First-principles data

## amorphous oxide of In and Zn in the atomic ratio 5:1, In atom (bonded to 5 O; 3.47 Å from the defect) at an O vacancy holding two H (charge 0; as two H on metals; the missing O was bonded to 3 In; nearest metals In at 1.8 Å, In at 2.3 Å, In at 2.4 Å, In at 3.1 Å and In at 3.3 Å)
LAK on r²SCAN geometries results
remark: such values missed their lab check, which had only other elements; a learned potential made the glass
quadrupole coupling C_Q of ¹¹⁵In: -131 MHz

## amorphous In-Ga-Zn-O (In:Ga:Zn = 3:2:1), In atom (bonded to 6 O; 3.13 Å from the defect) at an O vacancy holding two H (charge 0; as two H on metals; the missing O was bonded to 1 In and 2 Ga; nearest metals Ga at 2.1 Å, In at 2.1 Å, Ga at 2.4 Å, Ga at 3.2 Å and In at 3.7 Å)
LAK on r²SCAN geometries results
remark: such values missed their lab check, which had only other elements; a learned potential made the glass; the sign means little, as η is near 1
quadrupole coupling C_Q of ¹¹⁵In: 178 MHz

## amorphous In-Ga oxide (In:Ga = 1:2), In atom (bonded to 6 O; 3.28 Å from the defect) at interstitial H (charge -1; as a hydroxyl; nearest metals Ga at 2.4 Å, Ga at 2.5 Å, Ga at 2.7 Å, Ga at 2.8 Å and In at 3.2 Å)
r2SCAN results
remark: such values missed their lab check, which had only other elements; a learned potential made the glass; it may ionize in a larger cell; metals trap two of the electrons, and in HSE06 such forms are almost never as stable as charge +1
quadrupole coupling C_Q of ¹¹⁵In: -269 MHz
field-gradient asymmetry η: 0.66

## glassy In2O3, In atom (bonded to 6 O; 2.71 Å from the defect) at interstitial H (charge +1; as a hydroxyl; nearest metals In at 2.7 Å, In at 2.7 Å, In at 2.7 Å, In at 3.2 Å and In at 3.8 Å)
LAK on r²SCAN geometries results
remark: such values missed their lab check, which had only other elements; a learned potential made the glass; the structure isn't a minimum in HSE06
quadrupole coupling C_Q of ¹¹⁵In: 146 MHz

## amorphous In-Zn oxide (In:Zn = 1:5), In atom (bonded to 5 O at 2.13 to 2.23 Å), defect-free, quenched sample 4
r²SCAN with semicore states results
remark: such values missed their lab check, which had only other elements; a learned potential made the glass; the sign means little, as η is near 1
quadrupole coupling C_Q of ¹¹⁵In: 151 MHz

## amorphous oxide of In and Zn in the atomic ratio 2:1, In atom (bonded to 5 O; 3.92 Å from the defect) at an O vacancy holding two H (charge +2; as one H on metal and a hydroxyl; the missing O was bonded to 4 In; nearest metals In at 1.9 Å, In at 2.4 Å, In at 2.5 Å, In at 2.9 Å and Zn at 3.5 Å)
HSE06 on r²SCAN geometries results
remark: such values missed their lab check, which had only other elements; a learned potential made the glass
quadrupole coupling C_Q of ¹¹⁵In: 369 MHz

## amorphous In-Ga-Zn-O (In:Ga:Zn = 3:1:1), In atom (bonded to 6 O; 3.94 Å from the defect) at an O vacancy holding one H (charge -1; as H on metal; the missing O was bonded to 3 In and 1 Zn; nearest metals In at 2.0 Å, Zn at 2.2 Å, In at 2.3 Å, In at 2.3 Å and Ga at 3.0 Å)
LAK on r²SCAN geometries results
remark: such values missed their lab check, which had only other elements; a learned potential made the glass; it may ionize in a larger cell; metals trap two of the electrons, and in HSE06 such forms are almost never as stable as charge +1; includes a lasting rearrangement of the glass
quadrupole coupling C_Q of ¹¹⁵In: -156 MHz

## amorphous In-Ga-Zn-O (In:Ga:Zn = 2:1:3), In atom (bonded to 5 O; to 6 O without the defect; 2.34 Å from the defect) at an O vacancy (charge 0; the missing O was bonded to 3 In and 1 Zn; nearest metals Zn at 1.9 Å, In at 1.9 Å, In at 2.1 Å, In at 2.3 Å and Ga at 3.3 Å)
LAK on r²SCAN geometries results
remark: such values missed their lab check, which had only other elements; a learned potential made the glass; the sign means little, as η is near 1
quadrupole coupling C_Q of ¹¹⁵In: -117 MHz

## amorphous oxide of In and Zn in the atomic ratio 1:1, In atom (bonded to 6 O; 3.17 Å from the defect) at interstitial H (charge +1; as a hydroxyl; nearest metals Zn at 2.5 Å, Zn at 2.5 Å, In at 2.7 Å, In at 3.0 Å and In at 3.0 Å)
r2SCAN results
remark: such values missed their lab check, which had only other elements; a learned potential made the glass
quadrupole coupling C_Q of ¹¹⁵In: -224 MHz
field-gradient asymmetry η: 0.38

## amorphous In-Ga-Zn-O (In:Ga:Zn = 5:1:6), In atom (bonded to 5 O; 3.37 Å from the defect) at an O vacancy with one H 2.4 Å away (charge -1; as H on metal; the missing O was bonded to 1 In and 2 Zn; the metals nearest to the vacant site are Zn at 1.5 Å, Zn at 1.6 Å, In at 2.4 Å, Zn at 2.8 Å and Zn at 2.9 Å)
HSE06 on r²SCAN geometries results
remark: such values missed their lab check, which had only other elements; a learned potential made the glass; it may ionize in a larger cell; metals trap two of the electrons, and in HSE06 such forms are almost never as stable as charge +1
quadrupole coupling C_Q of ¹¹⁵In: 296 MHz

## amorphous In-Ga oxide (In:Ga = 2:1), In atom (bonded to 6 O; 3.64 Å from the defect) at an O vacancy with one H 2.6 Å away (charge -1; as H on metal; the missing O was bonded to 3 In and 1 Ga; the metals nearest to the vacant site are In at 1.7 Å, Ga at 2.2 Å, In at 2.2 Å, Ga at 2.5 Å and Ga at 3.5 Å)
LAK on r²SCAN geometries results
remark: such values missed their lab check, which had only other elements; a learned potential made the glass; metals trap two of the electrons, and in HSE06 such forms are almost never as stable as charge +1
quadrupole coupling C_Q of ¹¹⁵In: -79 MHz

## amorphous oxide of In and Ga in the atomic ratio 1:1, In atom (bonded to 6 O; 3.52 Å from the defect) at an O vacancy holding two H (charge +2; as one H on metal and a hydroxyl; the missing O was bonded to 3 In and 1 Ga; nearest metals In at 2.0 Å, In at 2.2 Å, Ga at 2.4 Å, In at 2.8 Å and In at 3.8 Å)
HSE06 on r²SCAN geometries results
remark: such values missed their lab check, which had only other elements; a learned potential made the glass
quadrupole coupling C_Q of ¹¹⁵In: -104 MHz